{"formula": "Co2TiIn(110)", "sg": "#225", "xc": "RPBE", "RPBE adsorption energy of H [eV]": -0.72, "adsorption energy of OH calculated with the RPBE functional [eV]": -0.799, "ΔE_H* − ΔE_OH* from RPBE [eV]": 0.08}
{"formula": "RhBO3", "sg": "#167", "xc": "DFT-HSE06", "calculated electronic band gap [eV]": 3.1}